Relaxed structures from a DFT study of these cases:
- a (001) superlattice of perovskite BaTiO3 and CaTiO3; 1 and 1 cation planes in turn, stress-free
- perovskite CaTiO3; stress-free

They can include metastable forms, forms that only their symmetry keeps from distorting, and reference structures, such as a clean host or a free molecule. Many lattices were held, and may come from another functional. Learned potentials proposed many of the starting structures, and made any amorphous part.

A crystal, started in the perovskite structure (BaCaTi2O6), loosely relaxed in PBEsol with the lattice free:
{"group": "Pc", "cell": {"a": 7.762, "b": 5.545, "c": 5.584, "beta": 90.15}, "sites": [["Ba", "2a", 0.9963, 0.2491, 0.5019], ["Ca", "2a", 0.4937, 0.2412, 0.5416], ["O", "2a", 0.0017, 0.2705, 0.9923], ["O", "2a", 0.2463, 0.0116, 0.7268], ["O", "2a", 0.2815, 0.4867, 0.2517], ["O", "2a", 0.4993, 0.2003, 0.9735], ["O", "2a", 0.7201, 0.4958, 0.7307], ["O", "2a", 0.7541, 0.0032, 0.2385], ["Ti", "2a", 0.254, 0.2485, 0.0173], ["Ti", "2a", 0.7374, 0.2487, 0.0142]]}

A crystal, started in the perovskite structure (BaCaTi2O6), relaxed in PBEsol with the lattice free:
{"group": "Pmm2", "cell": {"a": 3.878, "b": 7.747, "c": 4.049}, "sites": [["Ba", "1d", 0.5, 0.5, 0.9892], ["Ca", "1c", 0.5, 0, 0.9075], ["O", "1a", 0, 0, 0.5485], ["O", "1b", 0, 0.5, 0.5083], ["O", "2g", 0, 0.236, 0.0241], ["O", "2h", 0.5, 0.2407, 0.5256], ["Ti", "2g", 0, 0.2431, 0.4705]]}

A crystal, started in the perovskite structure (BaCaTi2O6), relaxed in r2SCAN+rVV10 with the lattice free:
{"group": "Pmm2", "cell": {"a": 3.89, "b": 7.769, "c": 4.034}, "sites": [["Ba", "1d", 0.5, 0.5, 0.9909], ["Ca", "1c", 0.5, 0, 0.9216], ["O", "1a", 0, 0, 0.5439], ["O", "1b", 0, 0.5, 0.5066], ["O", "2g", 0, 0.2345, 0.022], ["O", "2h", 0.5, 0.2391, 0.5212], ["Ti", "2g", 0, 0.2421, 0.472]]}

A crystal, started in the perovskite structure (BaCaTi2O6), relaxed in LDA with the lattice free:
{"group": "Aem2", "cell": {"a": 7.697, "b": 7.707, "c": 7.933}, "sites": [["Ba", "4c", 0.499, 0.25, 0.7542], ["Ca", "4c", 0.0043, 0.25, 0.2929], ["O", "4a", 0, 0, 0.4775], ["O", "4b", 0.5, 0, 0.4965], ["O", "4c", 0.2389, 0.25, 0.5], ["O", "4c", 0.2394, 0.25, 0.9792], ["O", "8d", 0.2363, 0.0119, 0.2414], ["Ti", "8d", 0.2428, 0.0009, 0.013]]}
